Within PET-MAD-S 1.6 (machine-learned potential), ZnMg<sub>3</sub>Te<sub>4</sub> (Cmmm) is found to have a volume of 26.0 Å³ per atom. Within PBE, GeSi<sub>2</sub>N<sub>4</sub> (Pm) is found to have an electron effective mass of 0.41 mₑ. Within PET-MAD-S 1.6 (machine-learned potential), SnNF (F-43m) is found to have a Hill shear modulus of 62.65 GPa, an isotropic Young's modulus in the Voigt–Reuss–Hill (VRH) scheme of 167.0 GPa, an elastic stiffness c11 of 386.7 GPa, an elastic stiffness c12 of 56.16 GPa, an elastic stiffness c44 of 28.23 GPa and a ν<sub>VRH</sub> of 0.333. Within PBE, VMo<sub>2</sub>WSe<sub>8</sub> (P-6m2) is found to have an average DOS within approximately ±0.4 eV of the Fermi level of 0.155 states/eV per atom, a spin polarization near the Fermi level of -24.94 % and a maximum spin magnetic moment on a single atom of 1.120 Bohr magnetons. Within PBE, an ultrathin sheet of Sn<sub>2</sub>Ge<sub>2</sub>P<sub>2</sub>IBr (biaxially strained in plane by +0.75%) (remark: doubtful) is found to have a harmonic average of the effective mass of holes over crystal directions of 0.493 mₑ. Li2SrCrO4 (P3121) was studied in PBE+U, where its magnetic moment equals 0.25 μ_B/atom. NbInBa<sub>2</sub>O<sub>6</sub> (P4/mmm) (+3% (001) biaxial strain) was studied in HSE03, where its theoretical band gap E<sub>g</sub> equals 1.16 eV. Within PBE+D3(BJ), ReMo<sub>3</sub>S<sub>8</sub> (P-6m2) (remark: doubtful) is found to have a maximum spin magnetic moment on a single atom of 0.186 Bohr magnetons. Measurements on Al0.2Ga0.8As (alloy, F-43m) find a band gap of 1.76 eV (film, low temperature, -400 mV bias, photocurrent onset). Within HSE06@PBE, AlGa4As5 (I-4) is found to have a theoretical min. direct gap of 1.531 eV. In experiments on PbTe (Fm-3m), the bulk modulus is 39.76 GPa (NaCl-type, 298 K, adiabatic). rock-salt PbTe was studied in LDA, where its incompressibility equals 49 GPa. Within PBE, Li4FeF7 (F-43m) (remark: without LO-TO splitting) is found to have a maximum zone-center phonon frequency (no LO-TO splitting) of 641 cm⁻¹. Within r2SCAN, Tl<sub>2</sub>MgAs<sub>2</sub> (R-3m) is found to have a volume of 26.5 Å³ per atom. Mn2P2S3Se3 (R3) (+1% biaxial strain in the (0001) plane) was studied in rev-vdW-DF2, where its unit cell dimension a equals 6.237 Å, its unit cell dimension c equals 19.30 Å, its mass per unit volume equals 3.869 g/cm3, its average distance from each atom to its closest neighbor equals 2.230 Å, its shortest bond length from P to its first coordination sphere equals 2.062 Å and its first-shell P bond distance (max.) equals 2.221 Å. Within PBE+D3(BJ), Mo<sub>2</sub>S<sub>2</sub>SeTe (P3m1) (under uniaxial strain of +2% in the [11-20] direction) is found to have a volume of 19.6 Å³ per atom. La4Mn3RuSi4 (Pmm2) was studied in MS2, where its magnetic moment equals 0.49 μ_B/atom. Ti<sub>2</sub>SrCaO<sub>6</sub> (P4mm) (+3% (001) biaxial strain) was studied in MACE-MPA-0 (machine-learned potential), where its volume equals 12.5 Å³ per atom. Within PBE, a sheet of Sb2Te3 (-3% biaxial strain in its plane) is found to have an ionization potential (IP) of 4.79 eV. Within r2SCAN, Al<sub>2</sub>Nb<sub>3</sub>Ti<sub>3</sub>C<sub>4</sub> (P-3m1) is found to have a volume of 13.1 Å³ per atom. Within PBE, SrMnCu9P4 (C2/m) is found to have a maximum spin magnetic moment on a single atom of 3.120 Bohr magnetons. Within PBEsol, BiLiH<sub>6</sub> (R-3) is found to have a Hill shear modulus of 12.45 GPa, an isotropic Young's modulus in the Voigt–Reuss–Hill (VRH) scheme of 30.81 GPa, an elastic stiffness c11 of 36.00 GPa, an elastic stiffness c12 of 6.88 GPa, an elastic stiffness c13 of 14.27 GPa and an elastic stiffness c33 of 33.98 GPa. Within PBE, MoZrLi<sub>2</sub>O<sub>6</sub> (R3) (at 2.5 GPa) (remark: doubtful) is found to have an electron effective mass of 1.51 mₑ. Within PBEsol, anti-CdCl2-type Cs2O (R-3m) (+1% biaxial strain in the (0001) plane) is found to have a strain energy of 0.438 meV atom⁻¹ and an average of the two in-plane principal stresses (tension taken as positive) of 0.275 GPa. PbZrSr<sub>2</sub>O<sub>6</sub> (Pmm2) was studied in PBEsol, where its electron effective mass equals 0.29 mₑ. Ni<sub>2</sub>CdO<sub>4</sub> (Fd-3m) (constrained to the ZnNi<sub>2</sub>O<sub>4</sub> lattice) was studied in PBEsol, where its maximum spin magnetic moment on a single atom equals 0.706 Bohr magnetons.